Computed values

| Crystal | Space group | System | Theory | Remark | Result |
|---|---|---|---|---|---|
| InZnLa2 | P4/mmm | - | vdW-DF2 | - | electronic DOS in a window of about ±0.2 eV centered on the Fermi energy 1.006 states/eV per atom; average Fermi velocity 2.644 10⁵ m/s |
| (100)-oriented Al4Ga2La surface | Cmmm | 6.3 Å film | DFT (LDA) | - | workfunction 4.1 eV |
| Ag6TeO6 | R-3 | neutral Cu interstitial, 26-atom cell | DFT-r2SCAN | - | largest atomic shift in the host crystal 1.118 Å |
| silver aluminate (AgAlO2) | Pna2_1 | Ag-site Nb (Nb_Ag), 1 in 8 | SevenNet-0 (machine-learned potential) | - | energy of substitution -0.2 eV |
| Th3As4 | I-43d | - | DFT-PBEsol | - | median ħω of optical transitions 2.102 eV |
| yttrium tetraboride (YB4) | P4/mbm | B-site N (N_B) (site 1 of 3), 1 in 32 | r2SCAN+rVV10 | - | electronic DOS in a window of about ±0.4 eV centered on the Fermi energy 0.125 states/eV per atom |
| (100)-oriented Ag2GeS2Te surface | Imm2 | 6.2 Å film | DFT-HSE06 | - | E_vac − E_VBM 5.8 eV |
| (10-10)-oriented Al3PtMg3Ge2 surface | P-62m | 11.7 Å film | DFT-HSE06 | doubtful: it includes the strain energy of another functional's geometry | γ_surf 0.9 J m-2 |